Computed values

La2ScTe (space group R-3m) by r2SCAN => density 5.458 g/cm³, mean distance to the nearest neighbour 3.278 Å, lattice constant a 4.132 Å, lattice constant c 27.80 Å, mean distance from the Sc site to its 6 nearest neighbours 3.424 Å
MgIn2SiN4 (space group I-42m), under biaxial strain of +2.4% in the (001) plane by HSE06 => calculated smallest direct gap 2.656 eV, hole mass (harmonic mean over directions) 0.814 m_e, energy relative to the unstrained cell 7.485 meV/atom, mean in-plane stress, positive in tension 3.912 GPa